Calculated properties

| Crystal | Symmetry | Case | Theory | Remark | Directional harmonic mean hole mass ⟨1/mh*⟩⁻¹ [mₑ] |
|---|---|---|---|---|---|
| In3 Na1 P2 Te2 | P-4m2 | - | r²SCAN | - | 0.880 |
| RbSbTe2 | R-3m | - | HLE17 | doubtful | 1.257 |
| ordered PbS0.25Se0.75 | R3m | - | SCAN | - | 0.584 |
| Ba1 Bi2 O2 Se3 Sr1 | Cm | - | vdW-DF3-opt1 | doubtful | 0.400 |
| Br2 I2 Sn1 | C2/c | - | GLLB-SC | doubtful | 2.321 |
| CaNb2O6 | C2/m | - | BEEF-vdW | doubtful | 1.692 |
| CsK3Te2 | P-4m2 | - | LDA | - | 1.976 |
| Ba1 Ra1 Se2 | Pmmm | superlattice with 3/3 periodicity | r²SCAN | - | 0.531 |